Computed values

compound, case, method, remark, vacuum level difference between the polar faces (positive minus negative) [eV]
polar o-phase (Pca21) ZrO2 (111) film with 5 layers of metal ions and vacuum on both sides, "polar axis ∥ c, double-sided HCl adsorption at 1 per 46 Å² per face", r2SCAN on r2SCAN+rVV10 geometries, not checked against measurements; it may have no barrier to the lower form; sensitive to the arrangement of H; only metastable, -2.52
polar o-phase (Pca21) HfO2 (101) film with 8 layers of metal ions and vacuum on both sides, "[001] polar axis, two-sided HCl adsorption, 3 per side per 36 Å² cell, sides defined by the as-cut polarization", r2SCAN+rVV10, "not checked against measurements; the film left that phase as it relaxed, and what it became depends on the search; sensitive to the arrangement of H", -0.29
a free-standing (100) film of 6 cation layers cut from polar orthorhombic (Pca21) Hf0.5Zr0.5O2, "polar axis c, Hf and Zr in alternate planes, with 2 HCl taken up on each face per 26 Å² cell", PBEsol on r2SCAN+rVV10 geometries, not checked against measurements; sensitive to the arrangement of H, -0.22